Simulation summary

Task: estimate the HISS result for the (110) face of ScHfCo2 intermetallic (space group P4/mmm, #123) (8.8-Å-thick slab).
Answer: total magnetic moment per atom 0.28 μ_B/atom

Q: What does HISS give for the (10-10) surface of CoAuCu4Sn6 (space group P-3m1) (3.5 Å film)?
A: The total magnetic moment per atom is 0.09 μ_B/atom.

Q: What does DFT (LDA) give for the (001) face of titanium manganese oxide TiMnO4 (space group P2/c, #13) (4.9-Å-thick slab) (remark: not the ground state)?
A: The total magnetic moment per atom is 0.50 μ_B/atom.

Task: estimate the HSE12s result for the (001) face of copper tantalum oxide CuTa2O6 (space group P-1, #2) (5.9-Å-thick slab) (remark: not the ground state).
Answer: total magnetic moment per atom 0.11 μ_B/atom